Simulation summary

Formula & Case & Functional & Remark & Barrier along the proposed path, relative to the gas-phase reactant [eV] \\
\hline
decomposition of surface-bound MoO$_{2}$Cl$_{2}$ to surface-bound MoOCl$_{2}$ and O on Mo(321) with 12.6 coadsorbed NH per nm² & in-plane cell area 1.11 nm² & optB88-vdW//rev-vdW-DF2 & the same calculation in rev-vdW-DF2 missed its lab check on clean surfaces' barriers; the barrier may be far too high, as the path may not begin at the reactant's lowest pose; the layer rearranges into a higher form than its reference, and a lower one may exist; the barrier may be far too high, as the top wasn't joined to the reactant; no saddle, as the path falls straight to the products & -2.87 \\